Simulation summary

HSE06 on r²SCAN geometries predicts that a Ga atom (bonded to 6 O; 4.00 Å from the defect) at interstitial H (charge -1; as a hydroxyl; nearest metals Ga at 2.4 Å, Ga at 2.6 Å, Zn at 2.7 Å, Ga at 2.8 Å and In at 3.0 Å) in amorphous In-Ga-Zn-O (In:Ga:Zn = 1:4:1) (remark: such values missed their lab check; a learned potential made the glass; it may ionize in a larger cell; metals trap two of the electrons, and in HSE06 such forms are almost never as stable as charge +1) has a quadrupole coupling C_Q of ⁷¹Ga of 9.6 MHz.

HSE06 on r²SCAN geometries gives a Ga atom (bonded to 4 O at 1.85 to 1.89 Å) in amorphous GaZnO_x (Ga/Zn = 2/1) (pristine, quenched model 8) (remark: such values missed their lab check; a learned potential made the glass) a quadrupole coupling C_Q of ⁷¹Ga of 13.9 MHz.

r2SCAN predicts that a Ga atom (bonded to 4 O; 3.56 Å from the defect) at an O vacancy (charge +2; the missing O was bonded to 2 Ga and 1 Zn; nearest metals Ga at 1.4 Å, Zn at 2.2 Å, Ga at 2.5 Å, Zn at 2.7 Å and Zn at 2.8 Å) in amorphous In-Ga-Zn oxide (In:Ga:Zn = 2:1:3) (remark: such values missed their lab check; a learned potential made the glass; includes a lasting rearrangement of the glass) has a quadrupole coupling C_Q of ⁷¹Ga of 20.7 MHz and a field-gradient asymmetry η of 0.41.

r2SCAN gives a Ga atom (bonded to 4 O; 3.21 Å from the defect) at interstitial H (charge +1; as a hydroxyl; nearest metals Zn at 2.4 Å, Zn at 2.5 Å, Zn at 2.5 Å, Zn at 2.6 Å and Zn at 2.8 Å) in amorphous GaZnO_x (Ga/Zn = 1/5) (remark: such values missed their lab check; a learned potential made the glass; includes a lasting rearrangement of the glass) a quadrupole coupling C_Q of ⁷¹Ga of -16.1 MHz and a field-gradient asymmetry η of 0.49.

r2SCAN gives a Ga atom (bonded to 4 O; 3.56 Å from the defect) at an O vacancy holding one H (charge +1; as H on metal; the missing O was bonded to 1 In, 1 Ga and 1 Zn; nearest metals Ga at 1.9 Å, Zn at 2.2 Å, Zn at 2.7 Å, In at 3.0 Å and Ga at 3.7 Å) in amorphous In-Ga-Zn-O (In:Ga:Zn = 2:1:2) (remark: such values missed their lab check; a learned potential made the glass) a quadrupole coupling C_Q of ⁷¹Ga of 16.0 MHz and a field-gradient asymmetry η of 0.26.

HSE06 on r²SCAN geometries predicts that a Ga atom (bonded to 4 O; 3.52 Å from the defect) at an O vacancy (charge 0; the missing O was bonded to 2 In and 1 Ga; nearest metals In at 1.6 Å, Ga at 1.8 Å, In at 2.7 Å, Ga at 3.0 Å and Ga at 3.3 Å) in amorphous InGaO_x (In/Ga = 1/2) (remark: such values missed their lab check; a learned potential made the glass) has a quadrupole coupling C_Q of ⁷¹Ga of 16.2 MHz.

LAK on r²SCAN geometries gives a Ga atom (bonded to 5 O; 3.73 Å from the defect) at an O vacancy holding one H (charge -1; as H on metal; the missing O was bonded to 3 Ga; nearest metals Ga at 1.8 Å, Ga at 1.8 Å, Ga at 2.0 Å, Ga at 3.3 Å and Ga at 3.6 Å) in amorphous In-Ga oxide (In:Ga = 1:5) (remark: such values missed their lab check; a learned potential made the glass; metals trap two of the electrons, and in HSE06 such forms are almost never as stable as charge +1) a quadrupole coupling C_Q of ⁷¹Ga of 16.9 MHz.

HSE06 on r²SCAN geometries gives a Ga atom (bonded to 4 O at 1.82 to 1.86 Å) (the higher in coupling of 2 such) in am-Ga2O3 (pristine, quenched model 6) (remark: such values missed their lab check; a learned potential made the glass) a quadrupole coupling C_Q of ⁷¹Ga of -10.5 MHz.

r2SCAN gives a Ga atom (bonded to 5 O; to 4 O without the defect; 3.53 Å from the defect) at interstitial H (charge +1; as a hydroxyl; nearest metals Ga at 2.3 Å, In at 2.5 Å, Zn at 2.5 Å, In at 2.8 Å and In at 3.4 Å) in am-InGaZnO4 (remark: such values missed their lab check; a learned potential made the glass; includes a lasting rearrangement of the glass) a quadrupole coupling C_Q of ⁷¹Ga of 12.2 MHz and a field-gradient asymmetry η of 0.56.

HSE06 on r²SCAN geometries predicts that a Ga atom (bonded to 5 O; 3.78 Å from the defect) at interstitial H (charge -1; as a hydroxyl; nearest metals Ga at 2.4 Å, In at 2.7 Å, In at 2.8 Å, Ga at 3.0 Å and Ga at 3.1 Å) in amorphous InGaO_x (In/Ga = 1/1) (remark: such values missed their lab check; a learned potential made the glass; it may ionize in a larger cell; metals trap two of the electrons, and in HSE06 such forms are almost never as stable as charge +1) has a quadrupole coupling C_Q of ⁷¹Ga of -12.0 MHz.

r2SCAN gives a Ga atom (bonded to 4 O at 1.79 to 1.92 Å) in amorphous GaZnO_x (Ga/Zn = 1/1) (pristine, quenched model 6) (remark: such values missed their lab check; a learned potential made the glass) a quadrupole coupling C_Q of ⁷¹Ga of -24.8 MHz and a field-gradient asymmetry η of 0.33.

LAK on r²SCAN geometries predicts that a Ga atom (bonded to 5 O; 3.65 Å from the defect) at an O vacancy holding one H (charge +1; as H on metal; the missing O was bonded to 3 Ga; nearest metals Ga at 1.6 Å, Ga at 1.9 Å, Ga at 2.3 Å, Ga at 3.2 Å and Ga at 3.6 Å) in amorphous GaZnO_x (Ga/Zn = 5/1) (remark: such values missed their lab check; a learned potential made the glass; includes a lasting rearrangement of the glass) has a quadrupole coupling C_Q of ⁷¹Ga of -22.6 MHz.

r2SCAN predicts that a Ga atom (bonded to 5 O at 1.86 to 2.21 Å) in amorphous In-Ga-Zn-O (In:Ga:Zn = 3:2:1) (pristine, quenched model 3) (remark: such values missed their lab check; a learned potential made the glass) has a quadrupole coupling C_Q of ⁷¹Ga of 18.0 MHz and a field-gradient asymmetry η of 0.69.

LAK on r²SCAN geometries gives a Ga atom (with a share of the trapped electrons; neighbours O at 1.87, 1.89 and 1.90 Å; nearest metal Ga at 2.60 Å; 1.55 Å from the defect) at an O vacancy with one H 2.1 Å away (charge -1; as H on metal; the missing O was bonded to 1 In and 2 Ga; the metals nearest to the vacant site are Ga at 1.6 Å, Ga at 1.6 Å, In at 2.3 Å, Ga at 3.5 Å and Ga at 3.8 Å) in amorphous In-Ga-Zn-O (In:Ga:Zn = 2:3:1) (remark: such values missed their lab check; a learned potential made the glass; metals trap two of the electrons, and in HSE06 such forms are almost never as stable as charge +1) a quadrupole coupling C_Q of ⁷¹Ga of -8.6 MHz and a field-gradient asymmetry η of 0.57.

r2SCAN gives a Ga atom (bonded to 4 O; to 5 O without the defect; 2.14 Å from the defect) at an O vacancy (charge +2; the missing O was bonded to 1 In and 2 Ga; nearest metals Ga at 2.1 Å, Ga at 2.2 Å, In at 2.3 Å, Ga at 3.2 Å and In at 3.5 Å) in amorphous In-Ga oxide (In:Ga = 2:1) (remark: such values missed their lab check; a learned potential made the glass; the sign means little, as η is near 1) a quadrupole coupling C_Q of ⁷¹Ga of -19.9 MHz and a field-gradient asymmetry η of 1.

r2SCAN gives a Ga atom (bonded to 4 O; 2.10 Å from the defect) at an O vacancy (charge +2; the missing O was bonded to 1 In, 2 Ga and 1 Zn; nearest metals Ga at 2.1 Å, Ga at 2.3 Å, In at 2.7 Å, Ga at 3.0 Å and Zn at 3.0 Å) in amorphous In-Ga-Zn oxide (In:Ga:Zn = 2:1:1) (remark: such values missed their lab check; a learned potential made the glass; includes a lasting rearrangement of the glass) a quadrupole coupling C_Q of ⁷¹Ga of 16.0 MHz and a field-gradient asymmetry η of 0.57.